DFT results

At the HSE06 hybrid DFT level, the (11-20) surface of rhombohedral B4PAs2Sb in R3m (8.5 Å film) (remark: doubtful) shows a calculated smallest direct gap of 1.304 eV.

According to HSE06 hybrid DFT, the (010) surface of Cs2AgCuO4 in Amm2 (10.4 Å film) has a calculated smallest direct gap of 3.008 eV.

At the r2SCAN-L level, orthorhombic SnAu2SrS4 in I222 shows a calculated smallest direct gap of 1.671 eV.

At the HSE06+D3 level, a sheet of SrH2S2 in P-3m1 (2 layers) shows a calculated smallest direct gap of 4.863 eV and a hole effective mass mh* harmonically averaged over directions of 0.814 m0.

According to TASK, the (010) surface of orthorhombic AlInBP3 in Imm2 (3.7 Å film) has a calculated smallest direct gap of 1.459 eV.

According to HSE06 hybrid DFT, the (010) surface of monoclinic HfCu2Sr2Se5 in C2/m (8.0 Å film) has a calculated smallest direct gap of 2.273 eV.

According to HSE06 hybrid DFT, the (100) surface of tetragonal ordered HgSe0.4Te0.6 in I-4m2 (4.5 Å film) has a calculated smallest direct gap of 1.750 eV.

According to HSE06+D3(BJ), a two-dimensional crystal of rhombohedral PtNa2I6 in R-3 (1 layer) has a calculated smallest direct gap of 2.333 eV.